First-principles data

1. ZrV2N3 in No. 129: rev-vdW-DF2 theoretical band gap 0.00 eV
2. InGaAs2 in Cm: PET-OMat-S (machine-learned potential) atomic volume 26.6 Å³/atom
3. KNa2TlBrCl3 in No. 6, (001) in-plane biaxial strain of +1.5%: HSE06+BSE Eb (lowest direct exciton) 0.752 eV, energy of the first bright exciton 3.972 eV, refractive index at λ = 589 nm from the Bethe–Salpeter equation 1.985
4. Ti2SiGe in Cmmm: LDA (remark: doubtful: it includes the strain energy of another functional's geometry) E_form -0.57 eV atom⁻¹
5. ThSe2Cl2 in No. 12: optPBE-vdW E_form -1.77 eV atom⁻¹
6. Ti4N3 in Cmmm: GGA-PBEsol E_form -1.76 eV atom⁻¹
7. Mg2STe in No. 122, at 3 GPa: vdW-DF3-opt2 atomic volume 26.1 Å³/atom
8. Zr2PSe2 in No. 12: GGA-PBEsol density of states within about 0.4 eV of the Fermi energy 0.332 states/eV per atom
9. CsRbSe in No. 216: GGA-PBEsol static relative permittivity 6.6
10. Al5As4Sb in No. 44: HSE theoretical band gap 1.58 eV
11. Ti4O2PSe in No. 187: GGA-PBEsol density of states within about 0.2 eV of the Fermi energy 0.645 states/eV per atom, VRH shear modulus G 82.06 GPa, E_Hill 213.0 GPa, elastic stiffness coefficient c11 251.9 GPa, elastic stiffness coefficient c12 110.3 GPa, elastic stiffness coefficient c13 144.4 GPa
12. LaPtGe2Al in I4mm, on the lattice of LaPtGe2Si: HSE softest optical mode frequency at q = 0 (negative if unstable) 81.35 cm⁻¹
13. Au4AgSn3 in Pmm2, +2% uniaxial strain along [001], other dimensions held: PET-OMat-S (machine-learned potential) softest optical mode frequency at q = 0 (negative if unstable) 24.35 cm⁻¹
14. Pd7Zn in No. 225: GFN1-xTB (tight binding) atomic volume 15.6 Å³/atom
15. Cd3SbCl3 in Pm: GW (G₀W₀@r²SCAN) theoretical band gap 1.73 eV
16. Heusler Co2MnGa in No. 225, uniaxially strained by +4.5% along [111]: r²SCAN density of states within about 0.2 eV of the Fermi energy 0.800 states/eV per atom, Fermi-surface average of vF 2.271 10⁵ m/s, spin polarization near the Fermi level -3.56 %, max. atomic spin moment ms 3.090 μB, total energy per atom referenced to zero strain 23.00 meV atom⁻¹, longitudinal stress in uniaxial tension (+) or compression (−) 13.10 GPa; vs measured: unstrained Co2MnGa (L21, Fm-3m): ordered moment 3 μB (for Mn)
17. Hg3Se2Te in No. 156: PBEsol+U+D4 atomic volume 30.0 Å³/atom
18. chalcopyrite zinc tin arsenide, uniaxially strained by -1.6% along [001]: vdW-DF2 (remark: doubtful: differences from other cells or methods may come from unequal k-meshes, smearings or other settings) softest optical mode frequency at q = 0 (negative if unstable) 53.51 cm⁻¹
19. chalcopyrite CuAlSe2 in I-42d, +1% biaxial strain in the (100) plane: ωB97X theoretical smallest direct gap 6.745 eV; vs measured: unstrained CuAlSe2 (I-42d): band gap 2.7 eV
20. CaGeO3 perovskite in Pnma, -1.5% biaxial strain in the (100) plane: r²SCAN total energy per atom referenced to zero strain 6.025 meV atom⁻¹, mean in-plane stress σ∥ (positive = tensile) -6.349 GPa
21. BAlNAs in No. 160: GGA-PBEsol (remark: without LO-TO splitting) highest-frequency Γ mode without LO–TO splitting 991 cm⁻¹
22. V5Pd in No. 65: GGA-PBEsol atomic volume 13.2 Å³/atom
23. Cu2HgSnSe2Te2 in No. 42: r²SCAN+rVV10 density of states within about 0.2 eV of the Fermi energy 0.078 states/eV per atom
24. Ba2AgAs in R-3m: GGA-PBEsol average electron effective mass 0.27 m_0
25. Al5NP3As in No. 44: GFN1-xTB (tight binding) bulk modulus B0 72 GPa
26. Ti5TaAu2 in No. 115: PET-OMat-S (machine-learned potential) E_form -0.32 eV atom⁻¹
27. Mg2SiGeP4 in No. 82: SG4 Debye temperature ΘD from the average sound velocity 397.0 K
28. Hf3TaCN3 in No. 156: r²SCAN density of states within about 0.2 eV of the Fermi energy 0.234 states/eV per atom
29. rhombohedral Al4C3 in R-3m: GGA-PBEsol E_form -0.11 eV atom⁻¹; vs measured: formation enthalpy -208 kJ/mol (trigonal, 298.15 K)
30. Sr2AuAl in No. 160: r²SCAN+D3(BJ)-ATM+SOC density of states within about 0.2 eV of the Fermi energy 0.771 states/eV per atom, Fermi-surface average of vF 3.831 10⁵ m/s
31. H2Pb2SOI2 in Cm: r²SCAN hole effective mass mh* harmonically averaged over directions 1.056 m_0
32. niobium disilicide in No. 63: RPA@r²SCAN E_form -0.35 eV atom⁻¹; vs measured: NbSi2 (P6222): formation enthalpy -0.464 eV/atom (298 K)